According to transition-state theory on r2SCAN+rVV10, the reaction [C7H17NO2Si]H* + Hf(NMe2)4 → [C7H17NO2Si]Hf(NMe2)3* + HNMe2 (Hf(NMe2)4 = tetrakis(dimethylamido)hafnium) at a full inhibitor layer of (3-aminopropyl)triethoxysilane (bound by APTES → SiC7H18NO2* + C2H5O*; 1.3 per nm²) on bare (110) face of tungsten (1.48 nm² supercell, gas pressure 10 Pa) (remark: not checked against measurements; the reference layer relaxed to a lower form; with estimated vibrations) has a log10 k_des (k_des in s⁻¹) for the gaseous product at 250 °C of 11.0 and a log10 of the reaction probability at 250 °C of -11.2. According to transition-state theory on r2SCAN+rVV10, HfCl4 adsorbed on a full inhibitor layer of acetic acid (bound by AcOH → C2H3O2* + ½ H2; 6.7 per nm²) on bare (111) face of copper (1.48 nm² supercell, gas pressure 10 Pa) (remark: not checked against measurements; the inhibitors move aside, over an unknown barrier; with estimated vibrations) has a base-10 logarithm of the equilibrium fractional coverage of the intact adsorbate at 250 °C, without reactions of -3.2. According to r2SCAN+rVV10, the reaction C4H9S* → C4H8 + S* + H* at a full inhibitor layer of butanethiol (bound by BuSH + NH2* → C4H9S* + NH3; 3.8 per nm²) on aminated m-HfO2(001) with 3.8 bridging NH2/nm² and 3.8 bridging OH/nm² (1.06 nm² supercell) (remark: this method missed its lab check on layers' densities and losses; a higher saddle may lie on the way; other bonds change too; the slab has a lower form) has an E_a of 3.03 eV. According to transition-state theory on optB88-vdW//r2SCAN+rVV10, the reaction O-[C3H9Si]* + GaCl3 → O-GaCl2* + [C3H9Si]Cl at a full inhibitor layer of (dimethylamino)trimethylsilane (bound by SiMe3(NMe2) + H* → SiC3H9* + C2H7N; 2.8 per nm²), less one molecule per cell, on a-SiO2 slab with 4.1 surface OH per nm² (1.45 nm² supercell, gas pressure 10 Pa) (remark: not checked against measurements; one patch of a glass that a learned potential made; the slab has a lower form; with estimated vibrations) has a log10 of the net rate per site in s⁻¹ at 150 °C, ignoring competing reactions of -6.2, a log10 of the net rate per site in s⁻¹ at 250 °C, ignoring competing reactions of -5.1 and a log10 of the net rate per site in s⁻¹ at 350 °C, ignoring competing reactions of -4.4. At the transition-state theory on optB88-vdW//r2SCAN+rVV10 level, bis(ethylcyclopentadienyl)ruthenium adsorbed on a full inhibitor layer of (dimethylamino)dimethyl(octyl)silane (bound by SiMe2(nOct)(NMe2) → SiC12H28N* + ½ H2; 1.1 per nm²), less one molecule per cell, on bare TiN(100) (1.78 nm² cell, gas at 10 Pa) (remark: not checked against measurements; its electronic state is in doubt; with estimated vibrations) shows a base-10 logarithm of the equilibrium fractional coverage of the intact adsorbate at 250 °C, without reactions of -1.6. At the transition-state theory on optB88-vdW//r2SCAN+rVV10 level, bis(cyclopentadienyl)dimethylhafnium adsorbed on a full inhibitor layer of acetylacetone (enol) (bound by Hacac → C5H7O2* + ½ H2; 2.5 per nm²), less one molecule per cell, on bare (0001) face of ruthenium (1.57 nm² supercell, gas pressure 10 Pa) (remark: not checked against measurements; with estimated vibrations) shows a base-10 logarithm of the equilibrium fractional coverage of the intact adsorbate at 250 °C, without reactions of -3.5.